Computed values

Formula	Symmetry	System	Theory	Lattice strain perpendicular to the (0001) planes [%]
ordered MoSe<sub>1.5</sub>Te<sub>0.5</sub>	P3m1	+1.6% (0001) biaxial strain	PBE+D3(BJ)	-0.663
TiPBr	P-6m2	+0.75% biaxial strain in the (0001) plane	rVV10	-0.353
2H-NbSe<sub>2</sub>	-	-1% (0001) biaxial strain	r²SCAN+D3(BJ)	0.632
NaNbO3	R3c	+0.8% biaxial strain in the (0001) plane	GGA-PBEsol	-0.535
Rb4PtPdC4	P-3m1	-3% biaxial strain in the (0001) plane	GGA-PBEsol	0.232
ZnMg<sub>6</sub>O<sub>7</sub>	R-3m	+1.2% (0001) biaxial strain	GGA-PBE	-0.482
ordered In<sub>0.75</sub>Ga<sub>0.25</sub>Se<sub>0.75</sub>S<sub>0.25</sub>	P3m1	+0.75% (0001) biaxial strain	PBE+D3(BJ)	-0.483
ZnNiLa<sub>2</sub>S<sub>6</sub>	R-3	+1% (0001) biaxial strain	GGA-PBE	-1.208
Mo<sub>3</sub>WNb<sub>3</sub>	R3m	+1% (0001) biaxial strain	r²SCAN	-0.725
ordered Ga<sub>0.5</sub>Al<sub>0.5</sub>N	R-3m	+2% (0001) biaxial strain	GGA-PBEsol	-0.512
Co<sub>6</sub>MoTi	P-6m2	-2.4% (0001) biaxial strain	r²SCAN	1.346
NbWO<sub>4</sub>	P-6m2	-3% (0001) biaxial strain	PBE+D3(BJ)	1.254
ordered In<sub>0.5</sub>Al<sub>0.5</sub>P<sub>0.5</sub>As<sub>0.5</sub>	R3m	-1% (0001) biaxial strain	GGA-PBEsol	0.587
Mn<sub>2</sub>Ti	P6<sub>3</sub>/mmc	-2% (0001) biaxial strain	GGA-PBE	2.008
GeSi<sub>3</sub>C<sub>3</sub>Sn	P3m1	+1.5% (0001) biaxial strain	GGA-PBEsol	-0.838
Pt<sub>3</sub>Ru<sub>5</sub>	P-6m2	-1% (0001) biaxial strain	r²SCAN	0.801